First-principles data

- an isolated pair of neutral N and Co atoms, lowest electronic state found, relative to the separate atoms: scalar-relativistic PBE0 (remark: not checked against measurements) interatomic potential at 0.9 Å 29.89 eV, interatomic potential at 1 Å 15.83 eV, interatomic potential at 1.1 Å 7.532 eV, interatomic potential at 1.2 Å 2.688 eV, interatomic potential at 1.3 Å 0.084 eV, interatomic potential at 1.4 Å -1.442 eV